Ca2ZrSi4O12 [P2_1/m, No. 11], neutral V_Si, Si-rich by r2SCAN meta-GGA → E_f 12.95 eV
Ag2InTe3 [Cc, No. 9] by r2SCAN+rVV10 → shear modulus of elasticity 8 GPa, tensile modulus 23 GPa
InGe6Te8 [R-3, No. 148] by r2SCAN+rVV10 → shear modulus of elasticity 9 GPa, tensile modulus 25 GPa
BiNi2Te2 [P6_3/mmc, No. 194] by r2SCAN+rVV10 → elongation of the equilibrium crystal habit 1, flatness of the minimum-surface-energy crystal shape 2.83, largest {hkl} Wulff area fraction 55 %, Wulff-shape surface energy Σγ_hkl A_hkl/ΣA_hkl 0.49 J/m², formation energy E_f of 5 nm NPs -0.077 eV/atom, equilibrium crystal shape (ECS) sphericity Ψ 0.78
Cs2Pd3Se4 [Fmmm, No. 69] by r2SCAN+rVV10 → shear modulus of elasticity 11 GPa, tensile modulus 29 GPa
NiPdTe [Pnma, No. 62] by r2SCAN meta-GGA → mean linear thermal expansion coefficient at 300 K within the full quasi-harmonic approximation (r2SCAN) 18.7 10⁻⁶/K, proportion of the positive part of the thermal expansion coefficient α at 300 K cancelled by phonons with Grüneisen parameter γ < 0, from the r2SCAN functional 0.00 %
La4SbTe3 [I4/mmm, No. 139] by r2SCAN+rVV10 → bulk modulus B0 60 GPa
Ta4VGe3 [I4/mcm, No. 140] by r2SCAN meta-GGA → shear modulus of elasticity 111 GPa, tensile modulus 281 GPa
BaPt2P3 [P2_1/c, No. 14], (001) facet by r2SCAN+rVV10 → surface energy 0.98 J/m²
Zr2Fe3Al [P6_3/mmc, No. 194], (10-10) facet by r2SCAN meta-GGA → surface energy 2.26 J/m²
BaCaPrBiO6 [P-1, No. 2] by r2SCAN meta-GGA (remark: 4f levels left out) → theoretical energy band gap 2.44 eV
sodium octahydridotriborate [Pmmn, No. 59] by r2SCAN+rVV10 → density ρ 1.04 g/cm³, E_hull (compound itself excluded from the hull) 62 meV/atom, atomization energy per atom 3.43 eV/atom